Simulation summary

Crystal, Symmetry, System, Method, Remark, Result
orthorhombic Mn5B6, Cmmm, ferromagnetic order, LDA, -, density of electronic states g(E) within roughly 0.4 eV on either side of the Fermi level 0.724 states/eV per atom; spin polarisation in the vicinity of the Fermi level 19.09 %
trigonal SrCuO6I, P-31c, -2% (0001) biaxial strain, r2SCAN, "doubtful: the average over energy may be far from the value at the Fermi level itself, and can even change the other way", density of electronic states g(E) within roughly 0.4 eV on either side of the Fermi level 0.554 states/eV per atom
tetragonal AgYPo2, P4/mmm, -, r2SCAN, -, density of electronic states g(E) within roughly 0.4 eV on either side of the Fermi level 0.264 states/eV per atom; configurational energy (R-3m ordering taken as zero) 71.39 meV per atom
TaMo2, P63/mmc, on the lattice of TaCr2, PBEsol, -, density of electronic states g(E) within roughly 0.4 eV on either side of the Fermi level 0.902 states/eV per atom
monoclinic ordered Hf0.25Zr0.5Ti0.25N, C2, -, PBEsol, -, density of electronic states g(E) within roughly 0.4 eV on either side of the Fermi level 0.352 states/eV per atom; configurational energy (Pmmm ordering taken as zero) -6.256 meV per atom
cubic CoPt7, Fm-3m, alternating spin-up and spin-down (001) planes, PBEsol, -, density of electronic states g(E) within roughly 0.4 eV on either side of the Fermi level 1.458 states/eV per atom; highest spin moment of any atom 2.036 μB
cubic quadruple perovskite SrMn7O12, -, -1% (001) biaxial strain, r2SCAN, -, density of electronic states g(E) within roughly 0.4 eV on either side of the Fermi level 0.149 states/eV per atom; highest spin moment of any atom 3.865 μB; strain energy per atom 2.472 meV per atom; direction-averaged in-plane stress σ_ip (positive for tension) -3.532 GPa
Ta6O, C2/m, at 9 GPa, r2SCAN, -, density of electronic states g(E) within roughly 0.4 eV on either side of the Fermi level 0.577 states/eV per atom
tetragonal Ca3W2N6, I4/mmm, +1% (001) biaxial strain, MVS, -, density of electronic states g(E) within roughly 0.4 eV on either side of the Fermi level 0.072 states/eV per atom
NbW3S7Se, P3m1, at 4 GPa, r2SCAN+rVV10, -, density of electronic states g(E) within roughly 0.4 eV on either side of the Fermi level 0.201 states/eV per atom
trigonal Sr3Ag2Zn2P4, P-3m1, -1.2% (10-10) biaxial strain, r2SCAN, -, density of electronic states g(E) within roughly 0.4 eV on either side of the Fermi level 0.061 states/eV per atom; strain energy per atom 2.770 meV per atom; direction-averaged in-plane stress σ_ip (positive for tension) -1.600 GPa
V2SnO6, P-31m, spins alternating (0001) planes, LDA, -, density of electronic states g(E) within roughly 0.4 eV on either side of the Fermi level 0.503 states/eV per atom; highest spin moment of any atom 0.667 μB
tetragonal NpSi3, P4/mmm, "+2.4% biaxial strain in (001), no Poisson relaxation", PBEsol+D3(BJ), -, density of electronic states g(E) within roughly 0.4 eV on either side of the Fermi level 1.120 states/eV per atom; highest spin moment of any atom 2.210 μB; strain energy per atom 17.57 meV per atom; direction-averaged in-plane stress σ_ip (positive for tension) 7.173 GPa
VSn3SSe7, P3m1, -, r2SCAN+D3(BJ), -, density of electronic states g(E) within roughly 0.4 eV on either side of the Fermi level 0.237 states/eV per atom; spin polarisation in the vicinity of the Fermi level 70.20 %; highest spin moment of any atom 1.588 μB
Mn5Fe2Ni7, P4/mmm, +3.6% biaxial strain in the (001) plane, HSE06, -, density of electronic states g(E) within roughly 0.4 eV on either side of the Fermi level 0.160 states/eV per atom; spin polarisation in the vicinity of the Fermi level 40.36 %; highest spin moment of any atom 4.043 μB
monoclinic WCr10, C2/m, -0.5% (010) biaxial strain, HSE06, -, density of electronic states g(E) within roughly 0.4 eV on either side of the Fermi level 0.437 states/eV per atom; strain energy per atom 1.118 meV per atom; direction-averaged in-plane stress σ_ip (positive for tension) -3.252 GPa
monoclinic Gd2Mn2O7, C2/m, uniaxial strain ∥ [100]: -3.6%, PBEsol+SOC, -, density of electronic states g(E) within roughly 0.4 eV on either side of the Fermi level 0.329 states/eV per atom; highest spin moment of any atom 6.779 μB; maximum absolute site-resolved orbital moment m_orb 0.023 μB
trigonal WHfS2Te2, P-3m1, -1% (0001) biaxial strain, LDA, -, density of electronic states g(E) within roughly 0.4 eV on either side of the Fermi level 0.439 states/eV per atom
tetragonal Fe5Pt4, I4/mmm, ferromagnetic order, PBEsol+SOC, -, density of electronic states g(E) within roughly 0.4 eV on either side of the Fermi level 1.077 states/eV per atom; highest spin moment of any atom 2.718 μB; maximum absolute site-resolved orbital moment m_orb 0.077 μB
tetragonal FeCo3, P4/mmm, -, HISS, not the ground state, density of electronic states g(E) within roughly 0.4 eV on either side of the Fermi level 0.344 states/eV per atom; spin polarisation in the vicinity of the Fermi level -32.66 %; highest spin moment of any atom 3.406 μB
IrIn2, Fddd, +3% biaxial strain in the (001) plane, r2SCAN, -, density of electronic states g(E) within roughly 0.4 eV on either side of the Fermi level 0.528 states/eV per atom; strain energy per atom 21.82 meV per atom; direction-averaged in-plane stress σ_ip (positive for tension) 5.460 GPa
WMoO5, Pmma, -, PBEsol, -, density of electronic states g(E) within roughly 0.4 eV on either side of the Fermi level 0.459 states/eV per atom
orthorhombic Sn5C, Fmmm, -, r2SCAN, -, density of electronic states g(E) within roughly 0.4 eV on either side of the Fermi level 0.290 states/eV per atom
ZrMn2Pd9, P4/mmm, -, LDA, -, density of electronic states g(E) within roughly 0.4 eV on either side of the Fermi level 0.775 states/eV per atom; spin polarisation in the vicinity of the Fermi level 17.65 %; highest spin moment of any atom 3.622 μB